Ba2MgZn3Si4 [P-4m2, no. 115], substitutional Ga impurity at the Zn site (Ga_Zn) (4-fold site), 1 in every 12 substituted / r2SCAN meta-GGA / lattice parameter a: 4.455 Å / c-axis lattice parameter: 10.78 Å / average bond length at the dopant site (4 nearest neighbors): 2.671 Å / ΔV_atom/V_atom: 0.131 %
BaHfSe3 [Cmcm, no. 63], (001) face, thickness t = 7.8 Å / HSE06 hybrid DFT / EA: 3.04 eV
Zr3Fe2Rh [P4/mmm, no. 123] / DFT (PBEsol) / polycrystalline shear wave velocity: 2.482 km/s / Debye temperature ΘD from the average sound velocity: 330.0 K
InSnSe3 [P-31m, no. 162] / rVV10 / frequency of the lowest Γ-point optical mode (negative values denote imaginary frequencies): 35.25 1/cm
Mg2Cd2SeTe3 [C2, no. 5], neutral Mg-on-Cd antisite defect (Mg_Cd) (next to 4 Te), 32-atom supercell, referenced to the pure elements / HSE06 hybrid DFT (remark: doubtful: it includes the strain energy of another functional's geometry) / defect formation energy: -0.91 eV
Mg5La6Ag [Cmmm], (100) surface, 8.2 Å film / HSE06 hybrid DFT (remark: doubtful: it includes the strain energy of another functional's geometry) / surface formation energy: 0.80 J m-2
Ta3Cu2AuZn6 [Cmmm] / SevenNet-0 (machine-learned potential) (remark: doubtful: it relaxed to a cell whose proportions differ from the given one's by over 8%) / max. Γ phonon freq. (computed cell): 210.2 1/cm / enthalpy of mixing ΔH_mix from the P4/mmm end members TaCuZn2 and TaAuZn2: -3.614 meV/atom
TiW [R3, no. 146], substitutional Nb impurity at the Ti site (Nb_Ti) (12-fold site), 1 in every 16 substituted / MVS / DOS near EF (about ±0.4 eV): 0.825 states/eV per atom